First-principles data

| compound | space group | theory | density of states within about 0.2 eV of the Fermi level [states/eV per atom] |
|---|---|---|---|
| Te2 V5 | No. 139 | optB88-vdW | 1.008 |